gaseous Hf(NMe2)3(OSiMe3)
functional: PBE0-D3(BJ)
permanent dipole moment: 0.31 D
highest occupied molecular orbital (HOMO) energy: -5.94 eV
calculated frontier orbital energy gap: 5.58 eV
zero-point energy (ZPE): 940.9 kJ/mol
S°(298 K): 723 J/(mol K)
harmonic wavenumber of the strongest infrared band: 986 1/cm

gaseous Ir(C2H5)F5
functional: ωB97X-D3(BJ)
total dipole moment: 4.55 D